Compound  Space group  Functional  Formation energy [eV/atom]
ScInN2  P4/mmm  SevenNet-l3i5+D3(BJ) (machine-learned potential)  -0.94